DFT results

According to r2SCAN, the V_Au⁰ defect in Rb4Au2O (space group C2/m) (35-atom cell) has a largest displacement of a host atom of 0.172 Å.

At the r2SCAN level, a neutral Sb vacancy in Na4Ag2PSb (space group Amm2) (32-atom cell) shows a largest displacement of a host atom of 0.245 Å.

At the PBEsol level, the F_i⁰ defect in TlIrCrO6 (space group P312) (27-atom cell) shows a largest displacement of a host atom of 0.183 Å.

At the r2SCAN level, a neutral O interstitial in In4NP2As (space group Amm2) (32-atom cell) shows a largest displacement of a host atom of 0.424 Å.

According to r2SCAN, the V_Si⁰ defect (6-fold site) in Sc3Si5 (space group P1) (32-atom cell) has a largest displacement of a host atom of 0.184 Å.

At the r2SCAN level, the F_i⁰ defect in BaIrRhO6 (space group P312) (27-atom cell) shows a largest displacement of a host atom of 0.530 Å.

According to r2SCAN, the V_Pt⁰ defect (10-fold site) in Pt3Ni5GeSi3 (space group Pm) (24-atom cell) has a largest displacement of a host atom of 0.234 Å.

According to r2SCAN, the H_i⁰ defect in Cd4ZnS3Se2 (space group Cm) (30-atom cell) has a largest displacement of a host atom of 0.740 Å.

According to PBEsol, the Fe_i⁰ defect in Gd3FeAlS7 (space group P63) (24-atom cell) has a largest displacement of a host atom of 0.324 Å.

At the r2SCAN level, the Mg_i⁰ defect in Mg4Pd5Bi4 (space group R3m) (52-atom cell) shows a largest displacement of a host atom of 0.215 Å.

At the r2SCAN level, the H_i⁰ defect in RbKSn2Bi2 (space group P3m1) (24-atom cell) shows a largest displacement of a host atom of 0.593 Å.

According to r2SCAN, the H_i⁰ defect in MoNiB2 (space group P21/m) (32-atom cell) has a largest displacement of a host atom of 0.069 Å.